{"formula": "Sn5Si7", "sg": "P3m1", "xc": "TPSS", "calculated band gap [eV]": 0.00}
{"formula": "O₆SnSr₂Ti", "sg": "I4/m, #87", "xc": "DFT (PBEsol)", "calculated band gap [eV]": 2.85}
{"formula": "Ge₃Ni₃RuSi", "sg": "Pm, #6", "case": "+2.4% biaxial strain parallel to (001)", "xc": "r2SCAN+rVV10", "calculated band gap [eV]": 0.00}
{"formula": "CaO₆PbZr₂", "sg": "I4̄2m, #121", "xc": "HSEsol", "calculated band gap [eV]": 4.41}
{"formula": "zinc-blende germanium carbide", "sg": "F4̄3m, #216", "case": "+1% biaxial strain parallel to (001)", "xc": "revPBE+D3(BJ)", "calculated band gap [eV]": 1.64}
{"formula": "rock-salt cesium iodide", "xc": "DFT (PBEsol)", "calculated band gap [eV]": 3.91, "experiment": "CsI (Pm-3m): band gap 6.0 eV (approximate, undoped)"}
{"formula": "AlAsGaSb", "sg": "R3m, #160", "case": "+1% biaxial strain parallel to (0001)", "xc": "r2SCAN meta-GGA", "calculated band gap [eV]": 0.67}
{"formula": "AsRuSb", "sg": "Pmn2₁, #31", "xc": "r2SCAN meta-GGA", "calculated band gap [eV]": 0.17}